- MgMnN₂ (I4̄2d): r²SCAN largest atomic magnetic moment 2.36 μ_B, magnetic polarization J 0.00 T, abs((N_↑ − N_↓)/(N_↑ + N_↓)) at EF 0.00 %, ferromagnetic stabilization energy relative to the lowest competing magnetic order -11 meV per magnetic atom
- Be₂Si₃C₄ (P4̄2m): HSE ΔHf -0.04 eV atom⁻¹
- WRe4C3 (P63/mmc): r²SCAN magnetic moment per atom 0.00 μB/atom
- Na₂Yb₉Sn₃O₄ (Cmmm): r2SCAN+rVV10 volume per atom 20.6 A^3/atom
- Li₁₇Zr₉N₁₇ (Cm): r²SCAN bulk modulus B0 132 GPa
- MgPt₄Sn₇ (P4̄3m): r²SCAN magnetic moment per atom 0.00 μB/atom
- NiPd₅ (P4/mmm): r²SCAN bulk modulus B0 184 GPa
- PdGeTeO6 (P312), (0001) surface, on: cation: r²SCAN cation-site H₂O adsorption energy -1.21 eV, cation-site NH₃ adsorption energy -1.52 eV, adsorption energy difference (H₂O minus NH₃) at a metal or metalloid cation site 0.32 eV
- Sc₄Hf₃S₁₂ (C2/m): G0W0 from r2SCAN (with r2SCAN's spin-orbit coupling added) calculated direct bandgap Eg,dir (G0W0 with SOC) 3.00 eV, calculated G0W0+SOC direct–fundamental gap difference 0.53 eV
- Zr₂CCl₂ (P3̄m1): r²SCAN calculated VBM–CBM gap 0.00 eV
- ordered Ga₀.₂Al₀.₈N (Cmc2₁), (1 1 0) face: r²SCAN E_surf 2.36 J m-2
- Pd₃Tl (Pm3̄m): r²SCAN ΔHf -0.21 eV atom⁻¹
- Na₄CaWN₄ (Cm): r²SCAN modulus of rigidity (G) 25 GPa, E 65 GPa
- Ba₂P (R3̄m): r2SCAN+rVV10 volume per atom 48.3 A^3/atom
- Ni₂Al₅Se₂ (R3̄m): r²SCAN modulus of rigidity (G) 24 GPa, E 60 GPa
- Hg₃AsS₄Cl (P6₃mc): G0W0 from r2SCAN (with r2SCAN's spin-orbit coupling added) calculated direct bandgap Eg,dir (G0W0 with SOC) 2.98 eV, calculated G0W0+SOC direct–fundamental gap difference 0.47 eV